| Formula | Case | Method | Remark | Result |
|---|---|---|---|---|
| amorphous In-Ga-Zn-O (In:Ga:Zn = 1:4:1) | O atom (bonded to 1 In, 2 Ga and 1 Zn; 3.25 Å from the defect) at an O vacancy holding one H (charge -1; as H on metal; the missing O was bonded to 3 Ga; nearest metals Ga at 1.5 Å, Ga at 2.1 Å, Ga at 2.4 Å, Ga at 3.7 Å and Ga at 3.8 Å) | LAK on r²SCAN geometries | such values missed their lab check; a learned potential made the glass; metals trap two of the electrons, and in HSE06 such forms are almost never as stable as charge +1 | ¹⁷O quadrupole coupling constant (C_Q) 2.98 MHz |
| amorphous In-Zn oxide (In:Zn = 2:1) | O atom (bonded to 4 In at 2.08 to 2.31 Å), defect-free, quenched sample 8 | LAK on r²SCAN geometries | such values missed their lab check; a learned potential made the glass | ¹⁷O quadrupole coupling constant (C_Q) -2.71 MHz |
| amorphous InGaO_x (In/Ga = 1/5) | O atom (bonded to 2 In and 1 Ga; 3.59 Å from the defect) at an O vacancy holding one H (charge -1; as H on metal; the missing O was bonded to 1 In and 2 Ga; nearest metals In at 1.8 Å, Ga at 2.0 Å, Ga at 2.2 Å, Ga at 3.3 Å and Ga at 3.5 Å) | HSE06 on r²SCAN geometries | such values missed their lab check; a learned potential made the glass; metals trap two of the electrons, and in HSE06 such forms are almost never as stable as charge +1 | ¹⁷O quadrupole coupling constant (C_Q) 5.82 MHz |
| amorphous GaZnO_x (Ga/Zn = 1/1) | O atom (bonded to 3 Ga; 2.80 Å from the defect) at an O vacancy holding one H (charge -1; as H on metal; the missing O was bonded to 1 Ga and 3 Zn; nearest metals Ga at 1.8 Å, Zn at 2.6 Å, Zn at 2.6 Å, Zn at 2.7 Å and Ga at 2.8 Å) | r2SCAN | such values missed their lab check; a learned potential made the glass; metals trap two of the electrons; includes a lasting rearrangement of the glass | ¹⁷O quadrupole coupling constant (C_Q) 5.82 MHz; quadrupole asymmetry parameter η 0.34 |
| amorphous In-Ga-Zn-O (In:Ga:Zn = 1:1:2) | O atom (bonded to 2 In and 2 Zn; 3.87 Å from the defect) at interstitial H (charge +1; as a hydroxyl; nearest metals Zn at 2.4 Å, Zn at 2.6 Å, Zn at 2.8 Å, Ga at 2.9 Å and In at 3.0 Å) | r2SCAN | such values missed their lab check; a learned potential made the glass; includes a lasting rearrangement of the glass | ¹⁷O quadrupole coupling constant (C_Q) -1.85 MHz; quadrupole asymmetry parameter η 0.16 |
| InGaZnO4 in the amorphous phase | O atom (bonded to 1 In, 1 Ga and 1 Zn; 3.04 Å from the defect) at interstitial H (charge -1; as H on metal; nearest metals Ga at 1.7 Å, Zn at 1.7 Å, Zn at 2.7 Å, Ga at 3.3 Å and Ga at 3.3 Å) | r2SCAN | such values missed their lab check; a learned potential made the glass; usually not the lowest form at this charge; includes a lasting rearrangement of the glass | ¹⁷O quadrupole coupling constant (C_Q) 5.13 MHz; quadrupole asymmetry parameter η 0.57 |
| amorphous In-Ga-Zn-O (In:Ga:Zn = 3:2:1) | O atom (bonded to 3 Ga; 3.60 Å from the defect) at interstitial H (charge -1; as a hydroxyl; nearest metals Ga at 2.6 Å, Ga at 2.6 Å, In at 2.6 Å, Ga at 2.6 Å and In at 2.7 Å) | HSE06 on r²SCAN geometries | such values missed their lab check; a learned potential made the glass; it may ionize in a larger cell; metals trap two of the electrons, and in HSE06 such forms are almost never as stable as charge +1 | ¹⁷O quadrupole coupling constant (C_Q) 6.13 MHz |
| amorphous In-Ga oxide (In:Ga = 1:2) | O atom (bonded to 1 In and 2 Ga at 1.77 to 2.08 Å), defect-free, quenched sample 5 | LAK on r²SCAN geometries | such values missed their lab check; a learned potential made the glass | ¹⁷O quadrupole coupling constant (C_Q) 4.00 MHz |
| amorphous In-Zn oxide (In:Zn = 1:2) | O atom (bonded to 2 In and 2 Zn; 3.29 Å from the defect) at interstitial H (charge -1; as H on metal; nearest metals Zn at 1.6 Å, In at 1.8 Å, Zn at 2.3 Å, Zn at 3.3 Å and In at 3.4 Å) | LAK on r²SCAN geometries | such values missed their lab check; a learned potential made the glass; usually not the lowest form at this charge | ¹⁷O quadrupole coupling constant (C_Q) -1.03 MHz |
| amorphous In-Ga-Zn-O (In:Ga:Zn = 2:1:3) | O atom (bonded to 4 Zn; 2.88 Å from the defect) at an O vacancy holding one H (charge +1; as H on metal; the missing O was bonded to 1 In, 1 Ga and 2 Zn; nearest metals Zn at 1.8 Å, Zn at 1.9 Å, In at 2.2 Å, Ga at 2.3 Å and Zn at 3.4 Å) | HSE06 on r²SCAN geometries | such values missed their lab check; a learned potential made the glass | ¹⁷O quadrupole coupling constant (C_Q) -2.66 MHz |
| amorphous InGaO_x (In/Ga = 3/1) | O atom (bonded to 4 In; 3.51 Å from the defect) at an O vacancy with one H 3.7 Å away (charge -1; as H on metal; the missing O was bonded to 2 In and 1 Ga; the metals nearest to the vacant site are In at 2.0 Å, In at 2.0 Å, In at 3.4 Å, In at 3.4 Å and In at 3.5 Å) | HSE06 on r²SCAN geometries | such values missed their lab check; a learned potential made the glass; metals trap two of the electrons, and in HSE06 such forms are almost never as stable as charge +1 | ¹⁷O quadrupole coupling constant (C_Q) 1.30 MHz |
| amorphous In-Ga-Zn oxide (In:Ga:Zn = 2:3:1) | O atom (bonded to 4 In; to 3 In and 1 Ga without the defect; 2.98 Å from the defect) at an O vacancy with one H 6.0 Å away (charge -1; as H on metal; the missing O was bonded to 1 In and 2 Ga; the metals nearest to the vacant site are In at 2.0 Å, Zn at 2.3 Å, Ga at 2.5 Å, Ga at 3.0 Å and In at 3.1 Å) | r2SCAN | such values missed their lab check; a learned potential made the glass; it may ionize in a larger cell; metals trap two of the electrons, and in HSE06 such forms are almost never as stable as charge +1 | ¹⁷O quadrupole coupling constant (C_Q) 3.59 MHz; quadrupole asymmetry parameter η 0.52 |
| amorphous InZnO_x (In/Zn = 1/1) | O atom (bonded to 3 In and 1 Zn; 3.14 Å from the defect) at an O vacancy holding two H (charge +2; as one H on metal and a hydroxyl; the missing O was bonded to 2 In and 2 Zn; nearest metals Zn at 1.9 Å, In at 2.1 Å, Zn at 2.6 Å, In at 3.0 Å and In at 3.6 Å) | LAK on r²SCAN geometries | such values missed their lab check; a learned potential made the glass | ¹⁷O quadrupole coupling constant (C_Q) -1.32 MHz |
| amorphous GaZnO_x (Ga/Zn = 1/2) | O atom (bonded to 1 Ga and 2 Zn; 3.81 Å from the defect) at an O vacancy (charge +2; the missing O was bonded to 1 Ga and 2 Zn; nearest metals Zn at 1.8 Å, Ga at 1.9 Å, Zn at 2.2 Å, Ga at 3.1 Å and Zn at 3.4 Å) | r2SCAN | such values missed their lab check; a learned potential made the glass; includes a lasting rearrangement of the glass | ¹⁷O quadrupole coupling constant (C_Q) 4.81 MHz; quadrupole asymmetry parameter η 0.76 |
| amorphous In-Ga-Zn-O (In:Ga:Zn = 3:1:1) | O atom (bonded to 4 In; 3.84 Å from the defect) at an O vacancy (charge 0; the missing O was bonded to 2 In and 2 Zn; nearest metals In at 1.6 Å, In at 1.8 Å, Zn at 2.3 Å, Zn at 2.5 Å and Zn at 3.2 Å) | HSE06 on r²SCAN geometries | such values missed their lab check; a learned potential made the glass; includes a lasting rearrangement of the glass | ¹⁷O quadrupole coupling constant (C_Q) 4.49 MHz |
| amorphous InZnO_x (In/Zn = 1/5) | O atom (bonded to 4 Zn; 3.13 Å from the defect) at an O vacancy (charge +2; the missing O was bonded to 1 In and 2 Zn; nearest metals In at 2.1 Å, Zn at 2.3 Å, Zn at 2.4 Å, Zn at 3.1 Å and Zn at 3.1 Å) | LAK on r²SCAN geometries | such values missed their lab check; a learned potential made the glass | ¹⁷O quadrupole coupling constant (C_Q) -2.87 MHz |
| amorphous In-Ga-Zn-O (In:Ga:Zn = 10:1:1) | O atom (bonded to 3 In; 3.23 Å from the defect) at an O vacancy holding one H (charge -1; as H on metal; the missing O was bonded to 4 In; nearest metals In at 1.7 Å, In at 1.9 Å, In at 2.6 Å, In at 2.6 Å and In at 4.0 Å) | LAK on r²SCAN geometries | such values missed their lab check; a learned potential made the glass; it may ionize in a larger cell; metals trap two of the electrons, and in HSE06 such forms are almost never as stable as charge +1 | ¹⁷O quadrupole coupling constant (C_Q) 5.09 MHz |
| amorphous GaZnO_x (Ga/Zn = 2/1) | O atom (bonded to 2 Ga and 1 Zn; 2.62 Å from the defect) at an O vacancy holding one H (charge -1; as H on metal; the missing O was bonded to 3 Ga; nearest metals Ga at 1.2 Å, Ga at 1.8 Å, Ga at 2.8 Å, Ga at 2.9 Å and Zn at 3.5 Å) | HSE06 on r²SCAN geometries | such values missed their lab check; a learned potential made the glass; metals trap two of the electrons | ¹⁷O quadrupole coupling constant (C_Q) 5.49 MHz |
| amorphous In-Ga-Zn-O (In:Ga:Zn = 2:1:2) | O atom (bonded to 1 In, 2 Ga and 1 Zn; 2.82 Å from the defect) at an O vacancy (charge 0; the missing O was bonded to 2 In and 1 Zn; nearest metals In at 1.9 Å, Zn at 2.3 Å, Zn at 2.6 Å, In at 2.7 Å and Zn at 3.2 Å) | r2SCAN | such values missed their lab check; a learned potential made the glass; it may ionize in a larger cell | ¹⁷O quadrupole coupling constant (C_Q) 2.18 MHz; quadrupole asymmetry parameter η 0.40 |
| amorphous InGaO_x (In/Ga = 2/1) | O atom (bonded to 3 In and 1 Ga; 2.85 Å from the defect) at an O vacancy holding one H (charge +1; as H on metal; the missing O was bonded to 2 In and 1 Ga; nearest metals Ga at 1.9 Å, In at 2.1 Å, In at 2.2 Å, In at 3.4 Å and In at 3.6 Å) | LAK on r²SCAN geometries | such values missed their lab check; a learned potential made the glass | ¹⁷O quadrupole coupling constant (C_Q) 2.20 MHz |
| amorphous In-Ga-Zn oxide (In:Ga:Zn = 1:2:1) | O atom (bonded to 1 In, 1 Ga and 1 Zn; 3.09 Å from the defect) at an O vacancy (charge +2; the missing O was bonded to 2 In and 1 Ga; nearest metals Ga at 2.4 Å, In at 2.4 Å, In at 2.4 Å, Zn at 3.0 Å and In at 3.6 Å) | HSE06 on r²SCAN geometries | such values missed their lab check; a learned potential made the glass | ¹⁷O quadrupole coupling constant (C_Q) 5.82 MHz |
| amorphous In-Ga-Zn-O (In:Ga:Zn = 4:1:1) | O atom (bonded to 4 In; 3.61 Å from the defect) at an O vacancy holding one H (charge -1; as H on metal; the missing O was bonded to 4 In; nearest metals In at 1.6 Å, In at 2.0 Å, In at 2.3 Å, In at 2.7 Å and In at 3.8 Å) | LAK on r²SCAN geometries | such values missed their lab check; a learned potential made the glass; it may ionize in a larger cell; metals trap two of the electrons, and in HSE06 such forms are almost never as stable as charge +1 | ¹⁷O quadrupole coupling constant (C_Q) -2.72 MHz |
| amorphous In-Ga-Zn-O (In:Ga:Zn = 5:1:3) | O atom (bonded to 3 In and 1 Ga at 1.86 to 2.39 Å), no defects, quench #6 | LAK on r²SCAN geometries | such values missed their lab check; a learned potential made the glass | ¹⁷O quadrupole coupling constant (C_Q) 4.25 MHz |
| amorphous In-Ga-Zn-O (In:Ga:Zn = 3:1:2) | O atom (bonded to 2 In, 1 Ga and 1 Zn; 3.91 Å from the defect) at interstitial H (charge +1; as a hydroxyl; nearest metals Zn at 2.4 Å, Zn at 2.5 Å, Zn at 2.7 Å, Zn at 2.8 Å and Ga at 3.1 Å) | r2SCAN | such values missed their lab check; a learned potential made the glass; the sign means little, as η is near 1 | ¹⁷O quadrupole coupling constant (C_Q) -3.15 MHz; quadrupole asymmetry parameter η 0.96 |
| Ga2O3 in the amorphous phase | O atom (bonded to 3 Ga; 2.38 Å from the defect) at an O vacancy with one H 2.1 Å away (charge -1; as H on metal; the missing O was bonded to 3 Ga; the metals nearest to the vacant site are Ga at 1.4 Å, Ga at 1.6 Å, Ga at 2.2 Å, Ga at 3.2 Å and Ga at 3.6 Å) | r2SCAN | such values missed their lab check; a learned potential made the glass; metals trap two of the electrons | ¹⁷O quadrupole coupling constant (C_Q) 4.74 MHz; quadrupole asymmetry parameter η 0.80 |
| amorphous GaZnO_x (Ga/Zn = 1/5) | O atom (bonded to 4 Zn at 1.94 to 2.16 Å), no defects, quench #6 | LAK on r²SCAN geometries | such values missed their lab check; a learned potential made the glass | ¹⁷O quadrupole coupling constant (C_Q) 3.39 MHz |
| amorphous In-Zn oxide (In:Zn = 1:3) | O atom (bonded to 1 In and 3 Zn at 1.98 to 2.16 Å), defect-free, quenched sample 5 | LAK on r²SCAN geometries | such values missed their lab check; a learned potential made the glass | ¹⁷O quadrupole coupling constant (C_Q) -1.89 MHz |